DFT results

| compound | symmetry | system | functional | remark | formation energy [eV] |
|---|---|---|---|---|---|
| WPt2 | Immm, #71 | neutral platinum vacancy, 27-site supercell, μ_Pt at the Pt-rich limit | PET-OMat-S (machine-learned potential) | - | 2.48 |
| C11b tungsten disilicide | - | neutral silicon vacancy, 27-site supercell, μ_Si at the Si-rich limit | PBE | - | 2.47 |
| In3GaP2As2 | Amm2 | neutral As vacancy (next to 4 In), 32-atom cell, from the pure elements | PET-OMat-S (machine-learned potential) | - | 1.75 |
| CaGa2 | P63/mmc, #194 | neutral calcium vacancy, 24-site supercell, μ_Ga at the Ga-rich limit | PBE | - | 0.49 |
| chalcopyrite silver aluminum selenide | I-42d, #122 | neutral selenium interstitial, relative to the pure elements, supercell of 32 atoms | PBE | - | 1.65 |
| TiTaC2 | Pmm2, #25 | neutral titanium vacancy, relative to the pure elements, supercell of 32 atoms | PBE | - | 3.84 |
| Ga4Al3Sb7 | Cm, #8 | neutral antimony vacancy (site 4 of 7), relative to the pure elements, supercell of 42 atoms | PW91 | doubtful: it includes the strain energy of another functional's geometry | 2.42 |
| ScInAl2O6 | R3, #146 | neutral aluminum antisite on the scandium site, relative to the pure elements, supercell of 40 atoms | PBEsol | doubtful: it includes the strain energy of another functional's geometry | 1.83 |
| CsCl-type AuZn | - | neutral gold vacancy, 32-site supercell, μ_Zn at the Zn-rich limit | PBEsol | - | 0.20 |
| MgAu2SiO4 | P-3m1, #164 | neutral magnesium antisite on the gold site, relative to the pure elements, supercell of 32 atoms | PBE | - | -4.50 |
| SiGe | Pm | neutral Si-on-Ge antisite (site 1 of 4), 32-atom cell, Ge-rich | PBE | - | -0.06 |
| ordered W0.5Mo0.5SSe | Pm, #6 | neutral molybdenum antisite on the tungsten site (next to 4 S and 2 Se), relative to the pure elements, supercell of 24 atoms | PBE+D3(BJ) | - | -0.26 |